Calculated properties

We ran DFT (r2SCAN) on interstitial N paired with W substituting for Cu in cubic Cu [Fm3̄m] (cell with 108 lattice sites, defect–defect distance 3.15 Å, 3 bridging host atoms, N 6-fold coordinated to Cu) and found that its d_min(N-Cu) is 1.92 Å.